DFT results

We ran isotropic Eliashberg theory in PBEsol, with spin-orbit coupling on La2BiO2 [I4/mmm] and found that its isotropic Eliashberg T$_c$ with SOC is 0.3 K.